Simulation summary

TaS2 (P6_3mc) was studied in vdW-DF3-opt2, where its net magnetic moment μ equals 0.00 μ_B/atom.

BaW2O6 (Cmcm) was studied in HSE, where its net magnetic moment μ equals 0.11 μ_B/atom.

PdAg2S (Cmcm) was studied in GGA-PBEsol, where its net magnetic moment μ equals 0.00 μ_B/atom.

CaCu5-type LaNi5 (P6/mmm) was studied in r²SCAN, where its net magnetic moment μ equals 0.30 μ_B/atom.

Within r²SCAN, TiTaC2 (I41/amd) is found to have a net magnetic moment μ of 0.00 μ_B/atom.

Li2PdAl (F-43m) was studied in r²SCAN, where its net magnetic moment μ equals 0.00 μ_B/atom.

La5Se7 (C2/m) was studied in optB86b-vdW, where its net magnetic moment μ equals 0.00 μ_B/atom.

Within HSE, wurtzite-stannite Cu2MgSiSe4 is found to have a net magnetic moment μ of 0.00 μ_B/atom.

Within r²SCAN, SrNb6O16 (Amm2) is found to have a net magnetic moment μ of 0.00 μ_B/atom.

MgIn10O16 (R3m) was studied in r²SCAN, where its net magnetic moment μ equals 0.00 μ_B/atom.

rock-salt LaSe (Fm-3m) was studied in r²SCAN+rVV10, where its net magnetic moment μ equals 0.00 μ_B/atom.

Within r²SCAN, Zn3CoFe8O16 (P-4m2) is found to have a net magnetic moment μ of 0.00 μ_B/atom.